Calculated properties

We ran DFT-r2SCAN on ZnGaSn2 (R3m, #160) and found that its Ga quadrupolar coupling constant CQ (absolute value) is 3.65 MHz and its max. NQR freq. (Ga) is 1.82 MHz.

We ran r2SCAN+rVV10 on BaCuScTeSe2 (Cmcm, #63) and found that its Cu quadrupolar coupling constant CQ (absolute value) is 7.04 MHz, its max. NQR freq. (Cu) is 3.69 MHz, its EFG Vzz (Sc) is 0.95 ×10²¹ V/m², its EFG asymmetry parameter η at the Sc site is 0.14, its Sc quadrupolar coupling constant CQ (absolute value) is 5.03 MHz and its max. NQR freq. (Sc) is 1.08 MHz.

When HfZrCS (P-3m1, #164) is calculated with DFT-r2SCAN, the Zr quadrupolar coupling constant CQ (absolute value) is 5.00 MHz, the max. NQR freq. (Zr) is 1.50 MHz, the EFG Vzz (S) is 2.88 ×10²¹ V/m², the EFG asymmetry parameter η at the S site is 0.00, the S quadrupolar coupling constant CQ (absolute value) is 4.83 MHz and the max. NQR freq. (S) is 2.41 MHz.

We ran DFT-r2SCAN on Ta4BP (P4/mcc, #124) and found that its B quadrupolar coupling constant CQ (absolute value) is 1.19 MHz, its max. NQR freq. (B) is 0.596 MHz, its EFG Vzz (P) is 7.19 ×10²¹ V/m² and its EFG asymmetry parameter η at the P site is 0.00.